DFT results

## dissociation of adsorbed TaI into adsorbed Ta and I on Si-terminated TaSi$_{2}$(10$\bar{1}$2)
optB88-vdW//rev-vdW-DF2 results
remark: this method puts whole depositions too far uphill; the surface itself rearranges
reaction energy relative to isolated adsorbed species, without coadsorbate interactions: 1.02 eV

## near-interfacial H_i defect in a heterostructure of HfO$_{2}$/SiO$_{2}$ on Si$_{0.75}$Ge$_{0.25}$(001) epitaxially strained to Si, 0.4 Å into the Si0.75Ge0.25 from interface 4, the lower (001) face of Si0.75Ge0.25 against SiO2, bonded to 2 Si at charge +1, bonded to 1 Si at charge -1
DFT-HSE06 results
remark: one site in one model; one charge is only metastable; its depth differs with its charge; this method missed its lab check
trap energy E$_{T}$ − E$_{V}$ for the 0/-1 transition, with respect to the Si$_{0.75}$Ge$_{0.25}$ valence band: -0.81 eV
(0/-1) charge transition level below the CBM of Si$_{0.75}$Ge$_{0.25}$: 1.73 eV
ε(0/-1) − E$_{VBM}$, a-HfO$_{2}$: 2.69 eV
trap depth below the conduction band of amorphous HfO$_{2}$, 0/-1 transition: 2.86 eV
ε(0/-1) − E$_{VBM}$, a-SiO$_{2}$: 3.26 eV
trap depth below the conduction band of amorphous SiO$_{2}$, 0/-1 transition: 4.21 eV

## OH-terminated α-cristobalite SiO$_{2}$(101), 4.9 single SiOH/nm², reaction O-H* + PO(OMe)3 → O-PO(OMe)2* + MeOH (first ligand exchange), 1.63 nm² cell
transition-state theory on ωB97M-V//r2SCAN+rVV10 results
remark: r2SCAN+rVV10 missed its lab check on barriers
lg(k/s⁻¹), adsorbed state → TS, at 400 °C: -3.2

## low-density a-InGaZnO$_{4}$ model with ρ = 5.53 g·cm⁻³, O atom (bonded to 3 In and 1 Zn; 2.78 Å from the defect) at interstitial H (charge +1; as a hydroxyl; nearest metals In at 2.6 Å, Zn at 2.7 Å, In at 2.8 Å, Ga at 3.0 Å and In at 3.1 Å)
LAK on r2SCAN geometries results
remark: such values missed their lab check; a learned potential made the glass
¹⁷O quadrupolar coupling constant C_Q: 1.81 MHz

## bare (110)-oriented molybdenum surface, surface Mo atom (bonded to 10 Mo, and to 3 C of the adsorbate; level with the adsorbate-free surface's top heavy atom) beside intact adsorbed aniline, coverage 0.89 per nm²
RPBE ΔSCF on r2SCAN+rVV10 geometries results
remark: its lab check passed, but had no case like this
Mo 3d5/2 core-level binding energy relative to E$_{F}$ (calibrated against one experimental peak): 227.73 eV
molybdenum 3d5/2 core-electron binding energy shift (ΔCEBE) from the same level in the substrate: -0.16 eV

## tetragonal PTO in P4mm, No. 99, As replacing O, on the 1b site with 1 Ti neighbours at a mean 1.76 Å, with the pure elements as reservoirs
DFT-HSE06 results
remark: an unsure finite-size correction; not checked against measurements
formation energy (charge +5, Fermi level at VBM): -0.90 eV

## β-silicon nitride, Mn replacing Si, charge 0, spin 3/2, about Cs symmetry, nucleus: N with 2 Si at 1.75 Å and 1 Mn at 1.80 Å, 1.8 Å from the atom with the most spin
r2SCAN on HSE06 geometries results
¹⁴N NQCC: -1.62 MHz
spin-up minus spin-down electron count in the atom's Voronoi cell: 0.008 electrons

## P at the (10$\bar{1}$2)[1$\bar{2}$10] symmetric tilt grain boundary of hcp Ru, one solute atom per 0.69 nm²
DFT-PBEsol results
remark: the same calculation in r2SCAN missed its lab check
segregation energy at the preferred site with respect to the substitutional position in bulk Ru (negative = exothermic): -1.52 eV

## gaseous Ru(EtCp)(dmpd), name: (2,4-dimethylpentadienyl)(ethylcyclopentadienyl)ruthenium (DER)
PBE0-D3(BJ)//ωB97X-D3(BJ) results
remark: not checked against measurements; the ion is at best metastable
adiabatic electron affinity (rearranged anion): -0.51 eV
vertical detachment energy (VDE) of the structurally rearranged anion: 1.13 eV

## AlN in P63mc, ordered alloy with Si on 1 of 8 N sites, wurtzite structure, neutral Al8N7Si cell of symmetry P3m1, in tension along [0001], other stresses relaxed
DFT-PBEsol results
remark: not checked against measurements; earlier instabilities weren't tested
ideal strength in tension (first peak of the true stress vs. strain curve): 24.9 GPa
engineering strain at the peak of the tensile stress–strain curve: 11.2 %
relative change in ideal tensile strength (ITS) compared with the undoped material: -39.3 %

## Si(100)-(2×1) with two H per dimer, one on each dimer atom, reaction Si-H* + AcOH → Si-OAc* + H2 (AcOH = acetic acid), 1.18 nm² cell
r2SCAN+rVV10 results
remark: this method missed its lab check on barriers
energy barrier with respect to the adsorbed state: 1.10 eV
TS energy relative to separated reactants: 0.74 eV

## amorphous Al2O3 with 7.2 F per nm², reaction Al* + 3 F* + 3 H(Me2amd)(g) → Al vacancy + Al(Me2amd)3(g) + 3 HF(g) (Me2amd = N,N'-dimethylacetamidinate) at a top Al atom (originally bonded to 2 O and 2 F), 1.11 nm² cell
rev-vdW-DF2//r2SCAN+rVV10 results
remark: r2SCAN+rVV10 missed its lab check on which materials etch; one patch of a glass that a learned potential made; the surface is metastable, as it has a lower form
net reaction energy per atom removed: 3.69 eV

## rutile-type TiO$_{2}$ with 2 substitutional Bi on the Ti sublattice and 1 vacancy on the O sublattice per 16-formula-unit cell, lowest arrangement found, stress-free, space group Cm, the ideal rutile cell's axes a ≤ b, single domain at 0 K and fixed strain
r2SCAN+rVV10 with PBEsol's Born charges and ε∞ results
remark: this method missed its lab check; the rutile cell can't hold a distortion that may lower it; the cell is polar, so this may be a frozen ferroelectric's response; undoped rutile TiO2 comes out much too soft
orientationally averaged static dielectric constant: 194
ε$_{s}$ along a: 156
static ε$_{r}$ along b: 156
zero-frequency relative permittivity for E ∥ c: 271

## isolated Sc⁰–Mn⁰ atom pair, lowest electronic state found
scalar-relativistic r2SCAN results
energy of the HOMO with the atoms 0.5 Å apart: -3.20 eV
energy of the HOMO with the atoms 0.6 Å apart: -3.83 eV
energy of the HOMO with the atoms 0.7 Å apart: -3.41 eV
energy of the HOMO with the atoms 0.8 Å apart: -3.99 eV
energy of the HOMO with the atoms 0.9 Å apart: -5.89 eV
energy of the HOMO with the atoms 1 Å apart: -4.19 eV

## RhAl/Hf$_{0.5}$Zr$_{0.5}$O$_{2}$/RhAl capacitor (polar Pca2_1 (001) film, (110) electrodes, short-circuited), 8 cation planes thick, ordered alloy, CsCl-type RhAl strained to fit the film, abrupt single-domain model, polarization counted from cubic fluorite, polarized from bottom to top, with one O moved from the film's outermost layer into the electrode at the bottom interface, one per 79 Å², neutral cell, planes counted from the interface that the polarization points away from
r2SCAN+rVV10 results
remark: not checked against measurements; an electrode reconstructed
DOS at the Fermi level in cation layer 1: 0.037 per eV per cation
DOS at the Fermi level in cation layer 2: 0.0015 per eV per cation
DOS at the Fermi level in cation layer 3: 0.00014 per eV per cation
DOS at the Fermi level in cation layer 4: 1.3e-05 per eV per cation
DOS at the Fermi level in cation layer 5: 3e-05 per eV per cation
DOS at the Fermi level in cation layer 6: 0.00035 per eV per cation

## hexagonal La$_{10}$Si$_{8}$O$_{3}$ in P6/mmm, No. 191, r2SCAN structure
PBEsol + Boltzmann transport with a constant mean free path results
remark: the same calculation in r2SCAN missed its lab check
initial slope dρ_H/dB of the ordinary Hall resistivity for B ∥ a at 295 K (negative if electron-like): -1.93 ×10⁻¹⁰ m³/C
low-field ordinary Hall coefficient R$_{H}$ at 295 K for B ∥ c: 0.786 ×10⁻¹⁰ m³/C
directional mean of the ordinary Hall coefficient for ω$_{cτ}$ ≪ 1 at 295 K (R$_{H}$ < 0 for electrons): -1.02 ×10⁻¹⁰ m³/C